According to RPBE on rescaled r²SCAN geometries, a free-standing (110) nanofilm (thickness 0.51 nm) of Cu (space group Fm-3m, No. 225) (thickness of 4 atomic planes) (remark: not checked against measurements) has an energy per atom relative to the bulk crystal at 0 K of 0.390 eV per atom and an excess energy normalized by the nominal surface area at 0 K of 1.31 J m⁻².